formula	space group	method	relative change in magnetic moment per unit volumetric strain, (dM/M)/(dV/V)	B [GPa]
tetragonal Mg2TiGa	P4/mmm	r²SCAN	1.02	70.4
monoclinic IrVO5	C2/c	r²SCAN	1.46	34.8